Calculated properties

Crystal & System & Functional & Remark & Result \\
\hline
gaseous Mg(NH2)(OtBu) & name: amido(tert-butoxo)magnesium & G0W0@ωB97X-D3(BJ)//ωB97X-D3(BJ) & not checked against measurements & binding energy of occupied level 8 (counted from the highest, with levels of like energy grouped) 15.1 eV; binding energy of occupied level 9 (counted from the highest, with levels of like energy grouped) 15.4 eV; binding energy of occupied level 10 (counted from the highest, with levels of like energy grouped) 15.5 eV; binding energy of occupied level 11 (counted from the highest, with levels of like energy grouped) 18.0 eV; binding energy of occupied level 12 (counted from the highest, with levels of like energy grouped) 22.1 eV; binding energy of occupied level 13 (counted from the highest, with levels of like energy grouped) 24.3 eV \\
gaseous GaMe3(SMe2) & name: (dimethyl sulfide)trimethylgallium & G0W0@ωB97X-D3(BJ)//ωB97X-D3(BJ) & not checked against measurements & binding energy of occupied level 8 (counted from the highest, with levels of like energy grouped) 15.4 eV; binding energy of occupied level 9 (counted from the highest, with levels of like energy grouped) 16.1 eV; binding energy of occupied level 10 (counted from the highest, with levels of like energy grouped) 20.4 eV; binding energy of occupied level 11 (counted from the highest, with levels of like energy grouped) 21.0 eV; binding energy of occupied level 12 (counted from the highest, with levels of like energy grouped) 21.5 eV; binding energy of occupied level 13 (counted from the highest, with levels of like energy grouped) 23.6 eV \\
gaseous InMe3(PH3) & name: trimethyl(phosphine)indium & G0W0@ωB97X-D3(BJ)//ωB97X-D3(BJ) & not checked against measurements & binding energy of occupied level 8 (counted from the highest, with levels of like energy grouped) 21.9 eV; binding energy of occupied level 9 (counted from the highest, with levels of like energy grouped) 22.9 eV; binding energy of occupied level 10 (counted from the highest, with levels of like energy grouped) 23.1 eV \\